Computed values

DFT-r2SCAN gives Ti$_4$Ge$_3$Sb$_5$ [P$\bar{4}$2m] a calculated band gap of 0.00 eV.